Simulation summary

compound  space group  system  method  remark  result
hydroxylated α-Al2O3(0001), with 15.3 bridging OH per nm²  -  reaction O-H* + W(NtBu)2(NMe2)2 → O-W(NtBu)2(NMe2)* + HNMe2 (first ligand exchange), 1.37 nm² cell  ωB97M-V//r2SCAN+rVV10  not checked against measurements; other bonds change too  overall reaction energy, from separated reactants to separated products -1.59 eV; pre-desorption reaction energy, from separated reactants to adsorbed products -0.76 eV
t-HfO2 (space group P42/nmc) co-doped with 6.25% Al and 3.12% Ti on cation sites plus 1.56% compensating V_O per O site  -  fully relaxed Hf29Al2TiO63 supercell, one special quasi-random structure  r2SCAN+rVV10  not checked against measurements; the tetragonal cell is distorted, and is tetragonal only on average  bulk modulus (Voigt–Reuss–Hill average) 213 GPa; Hill-averaged shear modulus 80 GPa
Si(100)-(2×1), with one Br on each dimer atom  -  one impact of a neutral 5 eV H atom, incident along the normal, aimed at a point 0.1 Å from the highest Si atom, on a line that passes 0.77 Å from Br 2.1 Å above the top and 0.10 Å from Si at the top, slab at 0 K, depths below the host's highest atom, negative above it  r2SCAN molecular dynamics  the total energy wasn't well conserved; one trajectory, not a mean  E_kin,proj(t = 0.3 fs) 5.02 eV; E_kin,proj(t = 2.3 fs) 5.02 eV; E_kin,proj(t = 4.4 fs) 4.92 eV; E_kin,proj(t = 6.4 fs) 4.45 eV; E_kin,proj(t = 8.9 fs) 3.12 eV; E_kin,proj(t = 11.1 fs) 4.69 eV
the bcc Mo(110) / 3.6 O atoms per nm² / bcc Mo(110) junction  -  listed from the bottom up, close-packed rows parallel  r2SCAN + Landauer transport  this method missed its lab check on sharp joins of pure metals; an idealized interface  area-normalized resistance 0.379 fΩ m²; 1 − T̄ (T̄ = mean electron transmission probability) 30.5 %; specific Landauer conductance (per unit area) 0.8044 ×10¹⁵ S/m²
Al–O bond cleavage in Al(OH)2(H2O)-OAl(OH)2(H2O) (a cluster model of Al2O3) by HBr in aqueous solution  -  3 additional explicit water molecules, 1 M preassociated etchant, direct pathway without adduct formation  LC-ωPBE-D3(BJ)/SMD//B3LYP-D4  this method missed its lab check; includes the metal's uptake of water; the metal may hold too few waters; forms with a further bridge, which can be much lower, were left out  Gibbs free energy of association of the separated reactants into the reactant complex at 25 °C -32.0 kJ mol⁻¹; ΔGTS vs. isolated reactants (Al–Br formation + Al–O scission, T = 25 °C) 15.9 kJ mol⁻¹; Gibbs free energy of the product complex relative to the separated reactants at 25 °C -0.4 kJ mol⁻¹
wurtzite GaN co-doped with Be (8.33% of cation sites) and Ge (8.33% of cation sites)  -  zero external stress, random alloy modelled by one Ga40Be4Ge4N48 SQS, no domain walls  PBEsol  the same calculation in r2SCAN+rVV10 missed its lab check  d33 piezoelectric coefficient 2.3 pm/V; d31 piezoelectric coefficient -1.3 pm/V; d15 piezoelectric coefficient -2.7 pm/V; thin-film piezoelectric coefficient d33,f along c, substrate-clamped 1.71 pm/V
amorphous oxide with a metal composition of In:Ga:Zn = 4:1:1  -  O atom (bonded to 3 In; 2.88 Å from the defect) at interstitial H (charge -1; as a hydroxyl; nearest metals Zn at 2.5 Å, In at 2.8 Å, In at 2.8 Å, Ga at 3.0 Å and Ga at 3.1 Å)  LAK on r2SCAN geometries  such values missed their lab check; a learned potential made the glass; it may ionize in a larger cell; metals trap two of the electrons, and in HSE06 such forms are almost never as stable as charge +1  ¹⁷O quadrupolar coupling constant C_Q 5.10 MHz
monoclinic arsenic telluride  -  Hf replacing As (Hf_As), Wyckoff position 4i, 6-fold coordinated by Te, average bond length 2.87 Å  r2SCAN+rVV10 with HSE06 band edges + a hydrogenic model with r2SCAN's band mass  spin-orbit coupling matters here, and is left out; less sure for a partly filled d or f shell; this method missed its lab check  donor level (0/+) above Ev 0.76 eV; donor ionization energy (0/+) 0.00 eV
amorphous oxide with a metal composition of In:Ga:Zn = 10:1:1  -  In atom (neighbours O at 2.09, 2.12, 2.15, 2.23 and 2.34 Å; H at 1.86 Å; nearest metal In at 3.19 Å; 1.86 Å from the defect) at interstitial H (charge -1; as H on metal; nearest metals In at 1.9 Å, In at 2.2 Å, In at 2.5 Å, In at 3.4 Å and In at 3.6 Å)  r2SCAN  not checked against measurements; a learned potential made the glass; usually not the lowest form at this charge; includes a lasting rearrangement of the glass; without the cell's charged background, about 0.2 eV higher per unit of positive charge; with the core hole its sign may differ  In 1s binding energy shift in the initial-state approximation, relative to the In mean in the pristine film -0.44 eV; In 1s binding energy shift in the initial-state approximation, relative to the same atom without the defect 0.28 eV
interstitial O in the Ru(10-10) subsurface  -  O in its lowest-energy position at 2.15–4.3 Å depth, 1.4 atoms nm⁻²  rev-vdW-DF2  this method missed its lab check on pure metals  absorption energy (μ_O = E(H2O) − E(H2), gas-phase references, exothermic negative) 3.56 eV; energy with respect to surface-adsorbed O 4.04 eV
ScZn12  I4/mmm  r2SCAN structure  HSE06 + Boltzmann transport with a constant relaxation time  the same calculation in r2SCAN missed its lab check on Hall coefficients for a constant mean free path; the mean Hall coefficient's sign depends on the scattering that is assumed  ordinary low-field Hall coefficient RH for B ∥ a at 295 K (negative for electrons) -2.74 ×10⁻¹⁰ m³/C; low-field ordinary Hall coeff. (295 K, B ∥ c, n-type negative) 0.997 ×10⁻¹⁰ m³/C; ordinary Hall effect (OHE) coefficient averaged over orientations at 295 K (weak field, negative for electrons) -1.49 ×10⁻¹⁰ m³/C
gas-phase reaction W(CO)5(NH3) → W(CO)5 + NH3  -  -  a collision-limit estimate on r2SCAN-D4//PBE0-D3(BJ)  not checked against measurements  log10 of an upper bound on the high-pressure rate constant in s⁻¹ at 200 °C 2.3; log10 of an upper bound on the high-pressure rate constant in s⁻¹ at 300 °C 5.0; log10 of an upper bound on the high-pressure rate constant in s⁻¹ at 400 °C 6.8
the gas-phase dissociative ionization e⁻ + MoOCl(NH2) → MoO(NH2) + Cl⁺ + 2 e⁻  -  -  B2GP-PLYP-D3(BJ)//ωB97X-D3(BJ)  not checked against measurements; a ground state's spin is unsure  Eth (thermochemical, 0 K) 17.35 eV
SiH2OC(CH3)(CHC(CH3)(O))* → acac* + SiH2* on Co(0001)  -  acac: acetylacetonate  rev-vdW-DF2  this method missed its lab check; the saddle has no imaginary mode on a rigid slab; the barrier may be far too high, as the path may not begin at the reactant's lowest pose  energy barrier for the surface reaction from the adsorbed initial state 0.75 eV
HZO  #4  As replacing O (As_O), ordered alloy, 2a site coordinated by 2 Zr, 1 Hf and 1 O at an average distance of 2.21 Å  HSE06  -  d_min(As–O), q = +1 1.90 angstrom; displacement of As from the lattice site in charge state +1 0.71 angstrom; d_min(As–Zr), q = 0 2.43 angstrom; displacement of As from the lattice site in charge state 0 0.52 angstrom; d_min(As–Zr), q = -1 2.41 angstrom; displacement of As from the lattice site in charge state -1 0.61 angstrom
isolated Ti adatom on an unsupported hBN monolayer  -  -  r2SCAN+rVV10  the electrons may not be bound; the conduction band edge is a weakly bound state; such values missed their lab check  acceptor level (-/0) below Ec -0.15 eV
gas-phase reaction ZrEtCl3 → ZrHCl3 + C2H4  -  -  transition-state theory on PBE0-D3(BJ)  not checked against measurements; the saddle lies below the separated products  log10(k∞/s⁻¹) at 200 °C -1.7; log10(k∞/s⁻¹) at 300 °C 0.8; log10(k∞/s⁻¹) at 400 °C 2.6
a regular Si-Si bond near the interface of Si4O5N2 on Si(001)  -  1.0 Å into the Si from interface 1, total charge +1, reaction: among the atoms of Si-H-Si, a step that breaks Si-H and Si-H and forms Si-Si and O-H  HSE06  one path at one site in one model; a more direct path may be much lower; not checked against measurements  forward reaction barrier 1.97 eV
wurtzite AlN with Zn on 16.7% of the cation sites and Hf on 16.7% of the cation sites  -  stress-free, one quasi-random Al32Zn8Hf8N48 cell, single domain  r2SCAN  not checked against measurements  second-order elastic constant C11 320 GPa; second-order elastic constant C12 140 GPa; second-order elastic constant C13 121 GPa; second-order elastic constant C33 265 GPa; second-order elastic constant C44 95 GPa
platinum cluster containing 4 atoms, supported on copper(111)  -  unreacted adsorbed state  r2SCAN+rVV10  this method missed its lab check; a larger cell may hold a lower, longer shape; the heaped form may be barely stable, or a saddle  energy of the heaped or upright form less the flat-lying form 1.33 eV
gas-phase protolysis Ir(MeCp)(chd) + N2H4 → Ir(NH2NH)(chd) + MeCpH  -  MeCpH: 1-methylcyclopentadiene, chd: 1,3-cyclohexadiene  ωB97M-V//ωB97X-D3(BJ)  this method missed its lab check on transition metals' reaction enthalpies  298 K reaction enthalpy 160.5 kJ mol⁻¹; Gibbs free energy of the products relative to the reactants at 100 °C and 1 bar 151.3 kJ mol⁻¹; Gibbs free energy of the products relative to the reactants at 200 °C and 1 bar 148.4 kJ mol⁻¹; Gibbs free energy of the products relative to the reactants at 300 °C and 1 bar 145.5 kJ mol⁻¹; Gibbs free energy of the products relative to the reactants at 400 °C and 1 bar 142.5 kJ mol⁻¹
dissociation of adsorbed RhF4 into adsorbed RhF3 and F on the Al/Rh-terminated RhAl(110) surface  -  -  rev-vdW-DF2  this method puts whole depositions too far uphill  reaction energy for separately adsorbed reactants and products 0.51 eV
rs-ZnO with 4.17 cation% Mg  -  fully relaxed Zn46Mg2O48 supercell, one special quasi-random structure  HSE06 on r2SCAN+rVV10 geometries  not checked against measurements  VBM relative to wurtzite, aligned at the anions 0.01 eV; conduction band minimum relative to that of the wurtzite phase, anion-aligned 0.27 eV
Nb substituting for Mo in an isolated 2H-MoS2 monolayer biaxially stretched by 2%  -  -  dielectric-dependent range-separated hybrid r2SCAN  such values missed their lab check  acceptor ionization energy (-/0) 0.87 eV; acceptor level (-/0) below Ec 1.37 eV; ε(0/-1) vs. vacuum -5.64 eV